Within r2SCAN+rVV10 on rev-vdW-DF2 geometries, an ordered monolayer of the phosphonic acid C6H2F5O3P (R-PO(OH)2 → RPO3H* + ½ H2, R = pentafluorophenyl) on unfunctionalized NiAl(110) (3.46 molecules/nm², 2 per cell) (remark: this kind of calculation missed its lab check; such changes were mostly too negative) is found to have a work function difference (coated minus uncoated) of -0.52 eV.

Within BEEF-vdW on rev-vdW-DF2 geometries, an ordered monolayer of the thiol C11H25NS (R-SH → RS* + ½ H2, R = 11-aminoundecyl) on clean Ag(111) (5.56 molecules/nm², 2 per cell) (remark: this kind of calculation missed its lab check; without the metal adatoms that real thiolates bind; such changes were mostly too negative) is found to have a work function difference (coated minus uncoated) of -1.01 eV.

An ordered monolayer of the carboxylic acid C13H26O2 (R-COOH → RCOO* + ½ H2, R = dodecyl) on bare TiC(100) (3.57 molecules per nm², 1 per cell) was studied in BEEF-vdW on rev-vdW-DF2 geometries (remark: this kind of calculation missed its lab check; such changes were mostly too negative), where its work function difference (coated minus uncoated) equals -0.28 eV.

An ordered monolayer of the phosphonic acid C4H11O3P (R-PO(OH)2 → RPO3H* + H*, R = butyl, H* on a surface anion) on pristine (110) surface of rutile TiO2 (3.49 molecules/nm², 2 per cell) was studied in optB88-vdW on rev-vdW-DF2 geometries (remark: this kind of calculation missed its lab check; sensitive to the slab's thickness; such changes were mostly too negative; protons moved, so the layer isn't quite the equation's product), where its change in work function after coating, taken as the vacuum-level step with band bending neglected equals -1.43 eV.

Within r2SCAN+rVV10 on rev-vdW-DF2 geometries, an ordered monolayer of the thiol C6H5F9S (R-SH → RS* + H*, R = 1H,1H,2H,2H-perfluorohexyl, H* on a surface anion) on (-111) face of bare monoclinic ZrO2 (3.38 molecules/nm², 3 per cell) (remark: this kind of calculation missed its lab check; such changes were mostly too negative; protons moved, so the layer isn't quite the equation's product) is found to have a change in work function after coating, taken as the vacuum-level step with band bending neglected of 0.19 eV.

An ordered monolayer of the carboxylic acid C8H8O2 (R-COOH → RCOO* + ½ H2, R = benzyl) on bare Cu(111) (5.21 molecules per nm², 2 per cell) was studied in r2SCAN+rVV10 on rev-vdW-DF2 geometries (remark: this kind of calculation missed its lab check; such changes were mostly too negative), where its work function difference (coated minus uncoated) equals -0.87 eV.

An ordered monolayer of the carboxylic acid C12H25NO2 (R-COOH → RCOO* + H*, R = 11-aminoundecyl, H* on a surface anion) on (001) face of bare monoclinic HfO2 (2.53 molecules/nm², 2 per cell) was studied in rev-vdW-DF2 (remark: this kind of calculation missed its lab check; such changes were mostly too negative; the surface may rebuild to a lower form; includes a rearrangement of the surface), where its change in work function after coating, taken as the vacuum-level step with band bending neglected equals -1.46 eV.

An ordered monolayer of the carboxylic acid C13H26O2 (R-COOH → RCOO* + ½ H2, R = dodecyl) on clean Ru(10-10) (3.49 molecules/nm², 2 per cell) was studied in BEEF-vdW on rev-vdW-DF2 geometries (remark: this kind of calculation missed its lab check; such changes were mostly too negative), where its work function difference (coated minus uncoated) equals -1.06 eV.

An ordered monolayer of the phosphonic acid C6H6F9O3P (R-PO(OH)2 → RPO3H* + H*, R = 1H,1H,2H,2H-perfluorohexyl, H* on a surface anion) on uncoated wurtzite-phase ZnO (10-10) (1.99 molecules/nm², 1 per cell) was studied in optB88-vdW on rev-vdW-DF2 geometries (remark: this kind of calculation missed its lab check; such changes were mostly too negative), where its change in work function after coating, taken as the vacuum-level step with band bending neglected equals -0.18 eV.

Within optB88-vdW on rev-vdW-DF2 geometries, an ordered monolayer of the thiol C6H6S (R-SH → RS* + ½ H2, R = phenyl) on clean Ni(111) (3.85 molecules/nm², 2 per cell) (remark: this kind of calculation missed its lab check; such changes were mostly too negative; noisy by about 0.05 eV; a ring has leant over, and binds through its carbons) is found to have a work function difference (coated minus uncoated) of -1.66 eV.

An ordered monolayer of the phosphonic acid C6H7O3P (R-PO(OH)2 → RPO3H* + ½ H2, R = phenyl) on clean Pt(111) (5 molecules/nm², 2 per cell) was studied in r2SCAN+rVV10 on rev-vdW-DF2 geometries (remark: this kind of calculation missed its lab check; such changes were mostly too negative; includes a rearrangement of the surface), where its work function difference (coated minus uncoated) equals -2.59 eV.

An ordered monolayer of the phosphonic acid C6H7O3P (R-PO(OH)2 → RPO3H* + H*, R = phenyl, H* on a surface anion) on bare tetragonal SrTiO3(001), SrO-ended (3.3 molecules per nm², 1 per cell) was studied in optB88-vdW on rev-vdW-DF2 geometries (remark: this kind of calculation missed its lab check; such changes were mostly too negative; protons moved, so the layer isn't quite the equation's product), where its change in work function after coating, taken as the vacuum-level step with band bending neglected equals 2.44 eV.

An ordered monolayer of the amine C10H6F17N (R-NH2 → RNH2*, R = 1H,1H,2H,2H-perfluorodecyl) on bare AlN(10-10) (2.16 molecules per nm², 1 per cell) was studied in optB88-vdW on rev-vdW-DF2 geometries (remark: this kind of calculation missed its lab check; such changes were mostly too negative; protons moved, so the layer isn't quite the equation's product), where its change in work function after coating, taken as the vacuum-level step with band bending neglected equals -0.89 eV.

An ordered monolayer of the amine C12H27N (R-NH2 → RNH2*, R = dodecyl) on α-Al2O3 (surface orientation (1-102), no adsorbates) (2.74 molecules/nm², 2 per cell) was studied in optB88-vdW on rev-vdW-DF2 geometries (remark: this kind of calculation missed its lab check; such changes were mostly too negative), where its change in work function after coating, taken as the vacuum-level step with band bending neglected equals -2.05 eV.

An ordered monolayer of the alkene C8H7F9 (Si-H* + R-CH=CH2 → Si-CH2CH2R*, R = 1H,1H,2H,2H-perfluorohexyl) on Si(111), with one H on each top Si atom (3.13 molecules per nm², 2 per cell) was studied in r2SCAN+rVV10 on rev-vdW-DF2 geometries (remark: this kind of calculation missed its lab check; such changes were mostly too negative), where its change in work function after coating, taken as the vacuum-level step with band bending neglected equals 0.34 eV.

An ordered monolayer of the alcohol C8H18O (R-OH → RO* + ½ H2, R = octyl) on unfunctionalized RuAl(110) (5.32 molecules/nm², 2 per cell) was studied in rev-vdW-DF2 (remark: this kind of calculation missed its lab check; r2SCAN+rVV10's magnetism here may be an artefact; such changes were mostly too negative), where its work function difference (coated minus uncoated) equals -2.18 eV.